LDA run on rhombohedral SnZr5N8 in R-3m finished: calculated electronic band gap = 1.12 eV
PBE run on delta-tungsten mononitride, (0001) biaxial strain, ε∥ = +1.6%, ε⊥ = 0 (remark: doubtful) finished: ΔE vs. the undeformed cell = 13.42 meV per atom
PBEsol run on Sn3GeO8 in P2 finished: electron effective mass m* = 0.17 mₑ
PET-OMAD-S (machine-learned potential) run on tetragonal ordered NaCl0.8I0.2 in P4/mmm finished: lowest zone-center optical phonon frequency (negative if imaginary) = -62.19 cm⁻¹
r²SCAN run on trigonal Zn2PCl in P3m1 finished: calculated electronic band gap = 0.00 eV
r²SCAN run on monoclinic ordered CoNiSi0.5Ge1.5 in Pm finished: mean atomic volume = 12.8 Å³/atom
r²SCAN run on SiGe in P-6m2 finished: C33 = 197.2 GPa, C44 = 52.51 GPa, Poisson's ratio (Voigt–Reuss–Hill average) = 0.215, Vickers hardness HV from an empirical formula = 9.176 GPa, isotropic aggregate VP = 6.545 km s⁻¹, vt (polycrystal) = 3.945 km s⁻¹
PBEsol run on trigonal Ni4Ag5Sn3 in P3m1, at 3 gigapascals finished: density of states within about 0.4 eV of the Fermi energy = 0.509 states/eV per atom